| Compound | Case | Theory | Remark | Result |
|---|---|---|---|---|
| clean W(110) surface | bis(cyclopentadienyl)dihydridomolybdenum adsorbed on a full inhibitor layer of aniline (bound by aniline → C6H6N* + ½ H2; 2.7 per nm²), less one molecule per cell,, 1.48 nm² cell | transition-state theory on rev-vdW-DF2//r2SCAN+rVV10 | not checked against measurements; with estimated vibrations | Arrhenius activation energy of molecular desorption (250 °C) 1.67 eV; log10 of the rate constant of molecular desorption in s⁻¹ (150 °C) -2.0; log10 of the rate constant of molecular desorption in s⁻¹ (250 °C) 1.8; log10 of the rate constant of molecular desorption in s⁻¹ (350 °C) 4.4 |
| amorphous HfO2 with 6.7×10¹⁴ OH/cm² | HfCl4 adsorbed on a full inhibitor layer of butyl(dimethylamino)dimethylsilane (bound by SiMe2(nBu)(NMe2) + H* → SiC6H15* + C2H7N; 2.5 per nm²), 1.19 nm² cell | transition-state theory on optB88-vdW//r2SCAN+rVV10 | not checked against measurements; one patch of a glass that a learned potential made; with estimated vibrations | Arrhenius activation energy of molecular desorption (250 °C) 0.58 eV; log10 of the rate constant of molecular desorption in s⁻¹ (150 °C) 9.5; log10 of the rate constant of molecular desorption in s⁻¹ (250 °C) 10.9; log10 of the rate constant of molecular desorption in s⁻¹ (350 °C) 11.7 |
| amorphous Al2O3 with 7.2×10¹⁴ OH/cm² | bis(2,4-dimethylpentadienyl)ruthenium adsorbed, 2.22 nm² cell | transition-state theory on ωB97M-V//r2SCAN+rVV10 | not checked against measurements; one patch of a glass that a learned potential made; the slab has a lower form | Arrhenius activation energy of molecular desorption (250 °C) 1.11 eV; log10 of the rate constant of molecular desorption in s⁻¹ (150 °C) 4.5; log10 of the rate constant of molecular desorption in s⁻¹ (250 °C) 7.1; log10 of the rate constant of molecular desorption in s⁻¹ (350 °C) 8.8; log10 of the rate constant of molecular desorption in s⁻¹ (450 °C) 10.0 |
| amorphous MoO3, OH coverage 4.1 nm⁻² (native MoOx model) | (1,3-cyclohexadiene)(p-cymene)ruthenium adsorbed, 1.46 nm² cell | transition-state theory on r2SCAN+rVV10 | not checked against measurements; one patch of a glass that a learned potential made | Arrhenius activation energy of molecular desorption (250 °C) 1.78 eV; log10 of the prefactor of molecular desorption in s⁻¹ (250 °C) 18.7; log10 of the rate constant of molecular desorption in s⁻¹ (150 °C) -2.5; log10 of the rate constant of molecular desorption in s⁻¹ (250 °C) 1.6; log10 of the rate constant of molecular desorption in s⁻¹ (350 °C) 4.3; log10 of the rate constant of molecular desorption in s⁻¹ (450 °C) 6.3 |
| β-Si3N4(0001) with 6.0 Si-H and 6.0 NH per nm² | (cyclopentadienyl)tris(dimethylamido)hafnium adsorbed, 1.50 nm² cell | transition-state theory on r2SCAN+rVV10 | not checked against measurements | Arrhenius activation energy of molecular desorption (250 °C) 0.67 eV; log10 of the prefactor of molecular desorption in s⁻¹ (250 °C) 18.7; log10 of the rate constant of molecular desorption in s⁻¹ (150 °C) 10.7; log10 of the rate constant of molecular desorption in s⁻¹ (250 °C) 12.2 |
| a-WO3 with 4.1 OH/nm² (W native oxide model) | H2O adsorbed on a full inhibitor layer of ethanol (bound by EtOH + OH* → C2H5O* + H2O; 3.4 per nm²), 1.46 nm² cell | transition-state theory on r2SCAN+rVV10 | this method missed its lab check on layers' densities and losses; one patch of a glass that a learned potential made | Arrhenius activation energy of molecular desorption (250 °C) 0.51 eV; log10 of the prefactor of molecular desorption in s⁻¹ (250 °C) 16.5; log10 of the rate constant of molecular desorption in s⁻¹ (150 °C) 10.4; log10 of the rate constant of molecular desorption in s⁻¹ (250 °C) 11.6; log10 of the rate constant of molecular desorption in s⁻¹ (350 °C) 12.3; log10 of the rate constant of molecular desorption in s⁻¹ (450 °C) 12.9 |
| Si(100)-(2×1), with one NH2 and one H on each dimer, and every NH2 on the same side of the row | MoCl5 adsorbed on a full inhibitor layer of butanethiol (bound by BuSH + NH2* → C4H9S* + NH3; 3.4 per nm²), 1.18 nm² cell | transition-state theory on rev-vdW-DF2//r2SCAN+rVV10 | not checked against measurements; with estimated vibrations | Arrhenius activation energy of molecular desorption (400 °C) 0.48 eV; log10 of the rate constant of molecular desorption in s⁻¹ (250 °C) 11.9; log10 of the rate constant of molecular desorption in s⁻¹ (400 °C) 13.0 |
| amorphous SiO2 with 4.1×10¹⁴ OH/cm² | tris(methylcyclopentadienyl)yttrium adsorbed on a full inhibitor layer of (dimethylamino)trimethylsilane (bound by SiMe3(NMe2) + H* → SiC3H9* + C2H7N; 2.8 per nm²), 1.45 nm² cell | transition-state theory on rev-vdW-DF2//r2SCAN+rVV10 | not checked against measurements; one patch of a glass that a learned potential made; the slab has a lower form; with estimated vibrations | Arrhenius activation energy of molecular desorption (250 °C) 0.57 eV; log10 of the rate constant of molecular desorption in s⁻¹ (150 °C) 11.4; log10 of the rate constant of molecular desorption in s⁻¹ (250 °C) 12.7 |
| bare Cu(100) | bis(ethylcyclopentadienyl)ruthenium adsorbed, 1.01 nm² cell | transition-state theory on optB88-vdW//r2SCAN+rVV10 | not checked against measurements; crowded by its periodic images | Arrhenius activation energy of molecular desorption (250 °C) 0.97 eV; log10 of the rate constant of molecular desorption in s⁻¹ (150 °C) 5.5; log10 of the rate constant of molecular desorption in s⁻¹ (250 °C) 7.8; log10 of the rate constant of molecular desorption in s⁻¹ (350 °C) 9.2; log10 of the rate constant of molecular desorption in s⁻¹ (450 °C) 10.3 |
| clean Ru(0001) surface | HfCl4 adsorbed on a full inhibitor layer of 1-hexene (bound by BuCHCH2 → C6H11* + ½ H2; 4.4 per nm²), less one molecule per cell,, 1.57 nm² cell | transition-state theory on optB88-vdW//r2SCAN+rVV10 | not checked against measurements; it binds more strongly between the inhibitors; rates may be too high at low temperature; with estimated vibrations | Arrhenius activation energy of molecular desorption (250 °C) 0.79 eV; log10 of the rate constant of molecular desorption in s⁻¹ (150 °C) 7.0; log10 of the rate constant of molecular desorption in s⁻¹ (250 °C) 8.8; log10 of the rate constant of molecular desorption in s⁻¹ (350 °C) 10.1 |
| amorphous InGaZnO4 with 6.9×10¹⁴ OH/cm² | (1-ethyl-1,4-cyclohexadiene)(ethylbenzene)ruthenium adsorbed, 1.16 nm² cell | transition-state theory on r2SCAN+rVV10 | not checked against measurements; crowded by its periodic images; one patch of a glass that a learned potential made; the slab has a lower form | Arrhenius activation energy of molecular desorption (250 °C) 1.14 eV; log10 of the prefactor of molecular desorption in s⁻¹ (250 °C) 18.5; log10 of the rate constant of molecular desorption in s⁻¹ (150 °C) 4.9; log10 of the rate constant of molecular desorption in s⁻¹ (250 °C) 7.5; log10 of the rate constant of molecular desorption in s⁻¹ (350 °C) 9.2; log10 of the rate constant of molecular desorption in s⁻¹ (450 °C) 10.5 |
| clean Pt(111) surface | MoCl5 adsorbed on a full inhibitor layer of butylphosphonic acid (bound by BuPO3H2 → PC4H10O3* + ½ H2; 4.8 per nm²), less one molecule per cell,, 1.67 nm² cell | transition-state theory on optB88-vdW//r2SCAN+rVV10 | not checked against measurements; the reference layer relaxed to a lower form; with estimated vibrations | Arrhenius activation energy of molecular desorption (400 °C) 1.65 eV; log10 of the rate constant of molecular desorption in s⁻¹ (250 °C) 2.2; log10 of the rate constant of molecular desorption in s⁻¹ (400 °C) 5.8; log10 of the rate constant of molecular desorption in s⁻¹ (550 °C) 8.0 |
| pristine (100) surface of TiN | TiBr4 adsorbed, 1.16 nm² cell | transition-state theory on rev-vdW-DF2//r2SCAN+rVV10 | not checked against measurements | Arrhenius activation energy of molecular desorption (250 °C) 3.67 eV; log10 of the rate constant of molecular desorption in s⁻¹ (150 °C) -25.5; log10 of the rate constant of molecular desorption in s⁻¹ (250 °C) -17.1; log10 of the rate constant of molecular desorption in s⁻¹ (350 °C) -11.4; log10 of the rate constant of molecular desorption in s⁻¹ (450 °C) -7.4 |
| wurtzite CoO(0001) with 5.7 bridging OH per nm² (a model of cobalt's native oxide) | tricarbonyl(trimethylenemethane)ruthenium adsorbed on a full inhibitor layer of butylphosphonic acid (bound by BuPO3H2 → PC4H10O3* + H*; 2.8 per nm²), 1.40 nm² cell | transition-state theory on HSE06-D3(BJ)//r2SCAN+rVV10 | not checked against measurements; with estimated vibrations | Arrhenius activation energy of molecular desorption (250 °C) 0.51 eV; log10 of the rate constant of molecular desorption in s⁻¹ (150 °C) 11.5; log10 of the rate constant of molecular desorption in s⁻¹ (250 °C) 12.6 |
| bare Rh(111) | HfCl4 adsorbed on a full inhibitor layer of (dimethylamino)trimethylsilane (bound by SiMe3(NMe2) → SiC5H14N* + ½ H2; 2.0 per nm²), 0.99 nm² cell | transition-state theory on r2SCAN+rVV10 | not checked against measurements; it binds more strongly between the inhibitors; r2SCAN+rVV10's magnetism here may be an artefact; with estimated vibrations | Arrhenius activation energy of molecular desorption (250 °C) 0.61 eV; log10 of the prefactor of molecular desorption in s⁻¹ (250 °C) 16.5; log10 of the rate constant of molecular desorption in s⁻¹ (150 °C) 9.2; log10 of the rate constant of molecular desorption in s⁻¹ (250 °C) 10.6; log10 of the rate constant of molecular desorption in s⁻¹ (350 °C) 11.5 |
| (0001)-oriented 4H-SiC whose topmost Si atoms each carry one chemisorbed H | (1-ethyl-1,4-cyclohexadiene)(ethylbenzene)ruthenium adsorbed, 0.98 nm² cell | transition-state theory on r2SCAN+rVV10 | not checked against measurements; crowded by its periodic images; on the hexagonally stacked one of this polytype's two terraces | Arrhenius activation energy of molecular desorption (250 °C) 0.63 eV; log10 of the prefactor of molecular desorption in s⁻¹ (250 °C) 17.8; log10 of the rate constant of molecular desorption in s⁻¹ (150 °C) 10.4; log10 of the rate constant of molecular desorption in s⁻¹ (250 °C) 11.8; log10 of the rate constant of molecular desorption in s⁻¹ (350 °C) 12.8 |